Calculated properties

Calculations on the C-O pair (CN–ON) in BN (boron nitride) (space group F-43m, no. 216) (charge +1, spin 1/2, about C1 symmetry) with hybrid DFT (HSE06) yield a total spin-up minus spin-down population of the B atoms of 0.20 electrons, a total spin-up minus spin-down population of the C atoms of 0.36 electrons, a total spin-up minus spin-down population of the N atoms of 0.44 electrons and a total spin-up minus spin-down population of the O atoms of 0.00 electrons.